Calculated properties

clean InAs(110), reaction As(CH3)3(g) → As(CH3)2* + CH3* (dissociative adsorption; As(CH3)2 goes to the As atom and CH3 to the In atom) at two bonded surface atoms (bare In and bare As), 1.57 nm² cell / RPBE//r²SCAN+rVV10 (remark: not checked against measurements) / adsorption energy before reaction (negative if bound) -0.17 eV / reaction energy from separated reactants to product 0.14 eV
reaction HCOOH* → COOH* + H* on Ru(10-15) precovered with 1.2 DMPD per nm², 1.69 nm² cell, dmpd: 2,4-dimethylpentadienyl / harmonic transition-state theory on RPBE//rev-vdW-DF2 / log10 kf(200 °C) in s⁻¹ 11.5 / log10 kf(300 °C) in s⁻¹ 11.8 / log10 kf(400 °C) in s⁻¹ 12.1 / log10 of the backward rate constant in site⁻¹ s⁻¹ at 300 °C and unit coverages 5.2
corundum (Al2O3), Zn_Al-N_O, charge +1, spin 1/2, about C1 symmetry, nucleus: Al with 5 O at 1.85 to 1.96 Å and 1 N at 1.94 Å, 1.94 Å from the atom with the most spin / r²SCAN on HSE06 geometries (remark: this charge is never the stable one) / ²⁷Al quadrupolar coupling constant -4.69 MHz / net unpaired spin inside the atomic Voronoi polyhedron 0.000 electrons
cubic AlAs, H_i-V_Al, most stable geometry for each charge state / r²SCAN (remark: not checked against measurements) / relaxation volume at charge -2, Fermi level at the top of the valence band -4.4 Å³ / relaxation volume in charge state -2 with the Fermi level at the conduction band minimum 1.9 Å³ / dE_f/dε_∥ ((001) biaxial strain, tension positive, charge state -2, EF = E_VBM) 22 meV/% / strain derivative of the defect formation energy for uniaxial stress along [110] (tensile strain positive), charge state -2, EF at the VBM, minimum over defect orientations 2 meV/% / formation energy change per unit tensile strain under [110] uniaxial stress, highest value over orientations, q = -2, EF at the valence band maximum 19 meV/%